Calculated properties

Crystal & Space group & System & Method & Remark & Result \\
\hline
beta-Ge$_3$N$_4$ & P6$_3$/m & -3.6% (0001) biaxial strain & WC & - & strain energy per atom 39.30 meV atom⁻¹; mean in-plane stress (negative in compression) -14.38 GPa \\
baddeleyite-type O$_2$Ti & - & +3% (100) biaxial strain & DFT-HSE06 & doubtful: it includes the strain energy of another functional's geometry & strain energy per atom 13.60 meV atom⁻¹ \\
GePd$_3$Y & P4mm & +3% (001) biaxial strain & PET-MAD-S 1.6 (machine-learned potential) & - & strain energy per atom 11.65 meV atom⁻¹; mean in-plane stress (negative in compression) 3.180 GPa \\
CdO$_6$Si$_2$Zn & Cm & +1.5% (010) biaxial strain & DFT-PBEsol & - & strain energy per atom 4.879 meV atom⁻¹; mean in-plane stress (negative in compression) 5.575 GPa \\
GaIn$_3$Se$_2$Te$_2$ & F222 & ε = +2% along [001], all other strain components zero & WC & - & strain energy per atom 1.712 meV atom⁻¹; uniaxial stress (tension positive) 0.919 GPa \\
Ag$_2$Si$_2$Sr & I4/mmm & +3% (001) biaxial strain & DFT-PBEsol & doubtful & strain energy per atom 12.38 meV atom⁻¹ \\
FeNiPt$_2$ & Pmmm & uniaxial [001] strain of -1.2% & EAM (force field) & - & strain energy per atom 0.769 meV atom⁻¹; uniaxial stress (tension positive) -1.705 GPa \\
Se$_2$Ti & - & two-dimensional structure, in-plane strain: +2.4%, biaxial & GFN1-xTB (tight binding) & - & strain energy per atom 5.271 meV atom⁻¹; mean normal membrane stress (tension positive) 0.877 N/m \\
N$_5$Sc$_3$Y$_2$ & C2/m & -1.5% (001) biaxial strain & MACE-MPA-0+D3(BJ) (machine-learned potential) & - & strain energy per atom 7.782 meV atom⁻¹; mean in-plane stress (negative in compression) -6.713 GPa \\
wurtzite ZnO & P63mc & +1.5% uniaxial strain along [11-20] & PET-OMat-S+D3(BJ) (machine-learned potential) & - & strain energy per atom 0.982 meV atom⁻¹; uniaxial stress (tension positive) 1.668 GPa \\
SeSn$_5$Te$_4$ & R$\bar{3}$m & -0.5% (0001) biaxial strain & MACE-MPA-0 (machine-learned potential) & - & strain energy per atom 0.256 meV atom⁻¹; mean in-plane stress (negative in compression) -0.258 GPa \\
IrO2 & P42/mnm & +1.5% biaxial strain in the (001) plane & MACE-MPA-0 (machine-learned potential) & - & strain energy per atom 5.692 meV atom⁻¹; mean in-plane stress (negative in compression) 5.327 GPa \\
Sn2GeTe3 & P-3m1 & +1.2% shear strain between [1-100] and [0001] & optB88-vdW & - & strain energy per atom 0.624 meV atom⁻¹; τ$_{shear}$ 0.515 GPa \\
Ag$_2$O$_3$Te & C2/m & ε = -3% along [100], all other strain components zero & DFT-PBE & - & strain energy per atom 1.494 meV atom⁻¹; uniaxial stress (tension positive) -0.841 GPa \\
Mn2SSe & R-3m & +3% biaxial strain in the (0001) plane & SevenNet-0 (machine-learned potential) & - & strain energy per atom 12.80 meV atom⁻¹; mean in-plane stress (negative in compression) 3.627 GPa \\
SnSiO4 & Cmmm & -3% biaxial strain in the (001) plane & rigid-ion Morse (force field) & - & strain energy per atom 29.38 meV atom⁻¹; mean in-plane stress (negative in compression) -16.06 GPa \\